First-principles data

We ran rev-vdW-DF2//r²SCAN+rVV10 on H$_2$S on clean amorphous HfO$_2$ (coverage 0.84 per nm², intact) (remark: not checked against measurements; one small patch, and a learned potential made the glass; at best metastable, as a reacted form is lower in r2SCAN+rVV10) and found that its adsorption energy, negative when adsorption is favourable is -0.99 eV.

We ran r²SCAN+rVV10 on rescaled r²SCAN geometries on O trapped at a vacancy in Pd (Fm-3m) (remark: not checked against measurements; run without spin, though r2SCAN would give the crystal moments) and found that its base-10 logarithm of the number of vacancies per host atom needed to bind half of the oxygen atoms at 100 °C is -12.5, its base-10 logarithm of the number of vacancies per host atom needed to bind half of the oxygen atoms at 400 °C is -7.3 and its base-10 logarithm of the number of vacancies per host atom needed to bind half of the oxygen atoms at 800 °C is -4.9.

We ran optB86b-vdW on r²SCAN geometries on interstitial Zn in TiN (Fm-3m) (remark: not checked against measurements) and found that its heat of solution of Zn from bulk zinc is 9.14 eV.

We ran ωB97M-V//ωB97X-D3(BJ) on Cl atom loss from gas-phase FeCl$_3$⁻ to give FeCl$_2$⁻ (remark: not checked against measurements; unsure, as CCSD(T) disagrees) and found that its fragmentation energy at 0 K is 4.33 eV.

When cyclo[CCCHCHCHCH]* → CCHCHCHCHC* on Ir(111) is calculated with rev-vdW-DF2 (remark: not checked against measurements), the reaction energy at infinite separation of the adsorbed species is -0.60 eV.

We ran DFT-PBEsol on boron substituted for silicon at the (131) twin boundary in C54-structured TiSi$_2$ (one solute atom per 0.73 nm², with a the shortest axis and c the longest) (remark: not checked against measurements) and found that its Rice-Wang change in work of separation per solute atom, solute left in its as-cleaved position (negative if embrittling) is 0.02 eV.

When an adlayer of NH3 on Cu(111) (0.9 nm² cell) is calculated with r²SCAN+rVV10//rev-vdW-DF2, the average chemisorption or physisorption energy per adsorbate at 1.1 per nm², negative if bound is -0.82 eV, the average chemisorption or physisorption energy per adsorbate at 2.2 per nm², negative if bound is -0.73 eV, the average chemisorption or physisorption energy per adsorbate at 3.3 per nm², negative if bound is -0.64 eV, the average chemisorption or physisorption energy per adsorbate at 4.4 per nm², negative if bound is -0.58 eV and the average chemisorption or physisorption energy per adsorbate at 6.7 per nm², negative if bound is -0.40 eV.

When NH$_3$ elimination from gaseous Ru(CO)(NH$_3$)⁺ yielding Ru(CO)⁺ is calculated with ωB97M-V//ωB97X-D3(BJ) (remark: not checked against measurements; a ground state's spin is unsure), the fragmentation energy at 0 K is 2.08 eV.

We ran B2GP-PLYP-D3(BJ)//ωB97X-D3(BJ) on the gas-phase dissociative ionization e⁻ + Hdmamp → (CH3)2NCH2C(CH3)2⁺ (rearranged) + OH + 2 e⁻ (parent molecule: 1-dimethylamino-2-methyl-2-propanol) (remark: this method's mean absolute error is over its lab check's limit) and found that its thermodynamic threshold (T = 0 K) is 9.37 eV.

We ran harmonic transition-state theory on optB88-vdW//rev-vdW-DF2 on BO* ⟶ B* + O* at the Si-terminated RhSi(011) surface (MnP structure, lattice constants b < a < c) (remark: the same calculation in rev-vdW-DF2 missed its lab check on barriers) and found that its log10 of the forward rate coefficient in s⁻¹ at 200 °C is -12.6, its log10 of the forward rate coefficient in s⁻¹ at 300 °C is -8.1, its log10 of the forward rate coefficient in s⁻¹ at 400 °C is -4.9 and its lg(k$_{rev}$/s⁻¹) at 300 °C, site-normalised, unit coverages is 12.1.

When subsurface interstitial B under the Ru/Si-terminated CsCl-type RuSi(110) surface (1.4 B atoms/nm², most stable site up to 2.15 Å deep) is calculated with RPBE on rescaled rev-vdW-DF2 geometries (remark: the same calculation in rev-vdW-DF2 missed its lab check on pure metals; a host atom moved far off its site), the E$_{abs}$(B) vs. BH$_3$(g) − 3/2 H$_2$(g) (exothermic if < 0) is 0.33 eV and the E − E(B on surface) is 0.19 eV.

We ran RPBE//rev-vdW-DF2 on an adlayer of CH on Mo(111) (1.2 nm² cell) (remark: the surface itself rearranges) and found that its adlayer formation energy per adsorbate at 13.3/nm², with gaseous CH$_4$ and H$_2$ as reference states is 1.64 eV.

When CoSi$_2$ (#225) (fluorite-type structure, in tension along [210], other stresses relaxed) is calculated with DFT (r2SCAN) (remark: this method missed its lab check; in r2SCAN an instability sets in before the peak), the ideal tensile strength σ$_{ideal}$ at the first Cauchy stress maximum is 33.2 GPa and the ideal strength to Young's modulus ratio is 0.181.

When a 4-atom Au cluster on Ru(0001), with a full layer of H in fcc hollows (unreacted with the surface) is calculated with DFT-PBEsol (remark: the same calculation in r2SCAN+rVV10 missed its lab check), the energy of the heaped or upright form less the flat-lying form is -0.41 eV.

When Al on Zr's site in ZrSi2 (Cmcm) is calculated with PBEsol + defect scattering theory (remark: not checked against measurements), the Tr(Δρ$_0$)/(3c) (c → 0) is 43.5 μΩ cm per at.%.

We ran ωB97M-V//ωB97X-D3(BJ) (ωB97X-V for some structures) on an intermediate of the gas-phase oxidative addition Ni(CO)3 + H2 → NiH2(CO)3 (singlet, with both the old and the new bonds) (remark: not checked against measurements) and found that its H − H(separated reactants) at 298 K is -20.7 kJ mol⁻¹.

We ran transition-state theory with Eckart tunneling on ωB97M-V//ωB97X-D3(BJ) on the gas-phase oxidative addition RhCl(PF3)2 + CH4 → RhH(CH3)Cl(PF3)2 (remark: this method missed its lab check on rates; part of the path wasn't followed, so the barrier may be higher; may be far slower at low pressure) and found that its log10 of the high-pressure-limit rate constant (cm³ molecule⁻¹ s⁻¹) at 100 °C is -20.9, its log10 of the high-pressure-limit rate constant (cm³ molecule⁻¹ s⁻¹) at 200 °C is -19.2, its log10 of the high-pressure-limit rate constant (cm³ molecule⁻¹ s⁻¹) at 300 °C is -18.1 and its log10 of the high-pressure-limit rate constant (cm³ molecule⁻¹ s⁻¹) at 400 °C is -17.2.

We ran hybrid DFT (HSE06) on interstitial H in amorphous In-Zn oxide (In:Zn = 2:1) (mean over samples) (remark: a learned potential made the glass; the activation energy is too high, to judge by measurements) and found that its long-range E$_m$ from the lowest-energy site in the +1 charge state is 1.39 eV.

We ran ωB97M-V/C-PCM//B3LYP-D4 on the aqueous cleavage of the Al-O bond of [Al(H2O)5-OH2]³⁺ by water (3 further explicit waters, in pure water, water exchange) (remark: this method missed its lab check; continuum solvation is poor at so high a charge) and found that its free energy of the pre-reaction complex with respect to the isolated reactants at 25 °C is -46.5 kJ mol⁻¹, its Gibbs energy of the activated complex for aluminum–oxygen bond rupture minus that of the isolated reactants at 25 °C is 8.4 kJ mol⁻¹ and its free energy of the product complex with respect to the isolated reactants at 25 °C is -49.2 kJ mol⁻¹.

When a Zn atom (bonded to 4 O at 1.96 to 2.01 Å) in amorphous In-Ga-Zn oxide (In:Ga:Zn = 2:1:3) (defect-free, quenched sample 1) is calculated with r²SCAN with semicore states (remark: such values missed their lab check; a learned potential made the glass), the ⁶⁷Zn quadrupole coupling constant (C_Q) is -11.1 MHz.

When an O atom (bonded to 2 Ga and 1 Zn; 2.67 Å from the defect) at an O vacancy holding one H (charge -1; as H on metal; the missing O was bonded to 2 In and 1 Ga; nearest metals In at 1.4 Å, In at 1.8 Å, Ga at 2.3 Å, Zn at 3.4 Å and Zn at 3.4 Å) in amorphous In-Ga-Zn oxide (In:Ga:Zn = 1:3:2) is calculated with DFT (r2SCAN) (remark: not checked against measurements; a learned potential made the glass; metals trap two of the electrons, and in HSE06 such forms are almost never as stable as charge +1; without the cell's charged background, about 0.2 eV higher per unit of positive charge; with the core hole its sign may differ), the initial-state oxygen 1s core-electron binding energy minus its mean value in the film without defects is -0.14 eV and the O 1s binding energy shift without final-state effects, relative to the same atom in the absence of the defect is 0.10 eV.

When an O atom (bonded to 1 In, 1 Ga and 2 Zn; to 1 In, 1 Ga and 1 Zn without the defect; 3.35 Å from the defect) at interstitial H (charge -1; as a hydroxyl; nearest metals Zn at 2.4 Å, In at 2.6 Å, In at 2.6 Å, Zn at 2.8 Å and In at 3.2 Å) in InGaZnO$_4$ in the amorphous state is calculated with HSE06 on r²SCAN geometries (remark: such values missed their lab check; a learned potential made the glass; it may ionize in a larger cell; metals trap two of the electrons, and in HSE06 such forms are almost never as stable as charge +1; includes a lasting rearrangement of the glass), the ¹⁷O quadrupole coupling constant (C_Q) is 2.04 MHz.

We ran RPBE//rev-vdW-DF2 on the reaction OH* → H* + O* on Si-terminated tetragonal MoSi2(112) precovered with 7.3 O per nm² (1.24 nm² cell) (remark: the surface itself rearranges; the layer rearranges into a lower form than its reference; the layer has a lower arrangement that the search missed; counts from the reactant's rearranged layer; may include a further rebuilding of the surface) and found that its E$_a$ from the adsorbed reactant is 0.47 eV and its reverse barrier height, E$_b$,rev, from products at infinite separation on the surface is 1.57 eV.

We ran DFT (r2SCAN) on H_i near the a-HfO$_2$/a-In$_3$GaZn$_2$O$_8$ interface (2.9 Å into the amorphous HfO2 from interface 2, bonded to 1 O at charge +1, bonded to 2 Hf + 1 Zn at charge -1, Fermi level at the VBM of amorphous In3GaZn2O8, against H2 molecules) (remark: one site in one model; its depth differs with its charge; not checked against measurements) and found that its formation energy, charge state -1 is 3.26 eV.